Computed values

HSE06 ΔSCF on r2SCAN+rVV10 geometries gives a surface Y atom (bonded to 5 O, and to O of the adsorbate; 1.5 Å below the adsorbate-free surface's top heavy atom) beside reacted EtOH (split into C2H5O (on Y) and H (on O)) on hydroxylated cubic bixbyite Y2O3(111) (3.1 bridging OH/nm²) (surface coverage 0.52 nm⁻²) (remark: its lab check passed, but had no case like this; its calibration, in a metal, may not carry over; other products may be lower; less sure for a transition metal in a compound) an Y 3d5/2 BE (vs. E_vac of the adsorbate-free surface, one-point calibration to experiment) of 160.21 eV.